DFT results

BGaP2 (space group R3m)
functional: PBEsol
volume: 15.6 Å³/atom

Ir4Ru (space group I4/m)
functional: HSE06
volume: 13.8 Å³/atom

silver tetracyanoborate (space group P-43m), under uniaxial strain of +2.25% in the [111] direction
functional: LDA
volume: 17.7 Å³/atom

OS2W (space group P6/mmm)
functional: r²SCAN+SOC
volume: 22.7 Å³/atom

Ge2Sn2S3Se (space group Cm)
functional: HSE06
remark: doubtful: it relaxed to a cell whose proportions differ from the given one's by over 8%
volume: 24.0 Å³/atom

MoPt3 (space group Pmmn)
functional: r²SCAN+SOC
volume: 15.2 Å³/atom

CaLiS3Y (space group C2/m)
functional: PBEsol
volume: 20.5 Å³/atom

As2In5P3 (space group C2)
functional: MACE-MPA-0 (machine-learned potential)
volume: 27.7 Å³/atom

BaCaAu4Si4 (space group Cmmm)
functional: r²SCAN
volume: 20.1 Å³/atom

ClLuO4Sb2 (space group P4/mmm)
functional: PBEsol
volume: 15.0 Å³/atom

Ba2Mg4SSe5 (space group C2)
functional: r²SCAN
volume: 25.9 Å³/atom

BaFe2O6Sr (space group Fm-3m)
functional: SCAN+rVV10
volume: 11.6 Å³/atom